crystal & symmetry & method & result \\
\hline
Ag2CdSiS2Se2 & Fmm2 & PET-OMAD-S (machine-learned potential) & shear modulus (Hill average) 14.94 GPa; Young's modulus (Hill average) 41.40 GPa; Poisson's ratio (Hill average) 0.386; longitudinal speed of sound in a polycrystal 3.942 km/s; transverse speed of sound in a polycrystal 1.699 km/s; elastic Debye temperature 200.4 K \\
HfMoInN & #164 & MACE-MPA-0 (machine-learned potential) & shear modulus (Hill average) 62.24 GPa; Young's modulus (Hill average) 161.4 GPa; elastic constant C11 207.1 GPa; elastic constant C12 80.32 GPa; elastic constant C13 96.83 GPa; elastic constant C33 234.7 GPa \\
TaW2Ti2 & #139 & EAM (force field) & shear modulus (Hill average) 81.81 GPa; Young's modulus (Hill average) 213.1 GPa; elastic constant C11 275.8 GPa; elastic constant C12 147.4 GPa; elastic constant C13 143.4 GPa; elastic constant C33 212.2 GPa \\
Ge3P4 & #215 & r2SCAN & shear modulus (Hill average) 48.20 GPa; Young's modulus (Hill average) 115.1 GPa; elastic constant C11 109.9 GPa; elastic constant C12 39.10 GPa; elastic constant C44 59.28 GPa \\
YK2BiSeS3 & Pm & PBEsol & shear modulus (Hill average) 25.68 GPa; Young's modulus (Hill average) 64.03 GPa; Poisson's ratio (Hill average) 0.247; longitudinal speed of sound in a polycrystal 4.214 km/s; transverse speed of sound in a polycrystal 2.443 km/s \\
Ag2InGaSe4 & I-42m & PET-OMat-S (machine-learned potential) & shear modulus (Hill average) 16.09 GPa; Young's modulus (Hill average) 43.39 GPa; elastic constant C11 58.47 GPa; elastic constant C12 41.31 GPa; elastic constant C13 41.09 GPa; elastic constant C33 65.01 GPa \\
Cs3RbAuI2Cl & Pm & SevenNet-l3i5+D3(BJ) (machine-learned potential) & shear modulus (Hill average) 3.86 GPa; Young's modulus (Hill average) 10.38 GPa; highest zone-centre vibration of the computed cell 109.1 cm⁻¹; energy of mixing from Rb4AuI2Cl and Cs4AuI2Cl in the P2/m structure 1.218 meV/atom; Poisson's ratio (Hill average) 0.346; longitudinal speed of sound in a polycrystal 1.979 km/s \\
ZrSi5C6 & R3 & GFN1-xTB (tight binding) & shear modulus (Hill average) 85.16 GPa; Young's modulus (Hill average) 221.4 GPa; elastic constant C11 309.6 GPa; elastic constant C12 137.4 GPa; elastic constant C13 109.2 GPa \\